SevenNet-0+D3(BJ) (machine-learned potential) run on SiGeO4(110) (C2221), 10.0 Å thick film (remark: doubtful: the cells may differ in a second way, such as a distortion that only some of them made, so their differences needn't come from the stated change) finished: surface energy γ = 1.21 J m-2
LDA run on NiSi2 (Fm-3m), (111) surface, 9.3 Å film finished: surface energy γ = 1.27 J m-2
LDA run on CoNiSi2(100) (Pmn21), 4.7 Å thick film (remark: doubtful: it includes the strain energy of another functional's geometry) finished: surface energy γ = 2.55 J m-2
SevenNet-l3i5 (machine-learned potential) run on Pb2SSe(100) (P4/nmm), 6.4 Å thick film finished: surface energy γ = 0.42 J m-2
LDA run on Pb2STe(11-20) (R-3m), 6.5 Å thick film (remark: doubtful: it includes the strain energy of another functional's geometry) finished: surface energy γ = 0.67 J m-2
SevenNet-l3i5 (machine-learned potential) run on body-centered cubic Nb(110), 18.5 Å thick film finished: surface energy γ = 1.99 J m-2; vs experimental value: Nb (Im-3m): mean surface energy 2.1 J/m² (high temperature, near melting point)
r²SCAN run on InGaSb2(010) (Cm), 14.1 Å thick film (remark: doubtful: it includes the strain energy of another functional's geometry) finished: surface energy γ = 0.36 J m-2
MACE-MPA-0 (machine-learned potential) run on In2Ga3As5(100) (Imm2), 6.3 Å thick film finished: surface energy γ = 0.51 J m-2
PET-OMAD-S (machine-learned potential) run on GeSiN2O(001) (P21), 4.8 Å thick film finished: surface energy γ = 1.51 J m-2
r²SCAN run on Pt2GeSi(010) (Pmc21), 12.2 Å thick film (remark: doubtful: it includes the strain energy of another functional's geometry) finished: surface energy γ = 1.82 J m-2
rVV10 run on HfN (P63/mmc), (10-10) surface, 13.6 Å film (remark: doubtful: it includes the strain energy of another functional's geometry) finished: surface energy γ = 2.29 J m-2
PBEsol run on Zr2AlN3(001) (I4/mmm), 20.0 Å thick film finished: surface energy γ = 1.80 J m-2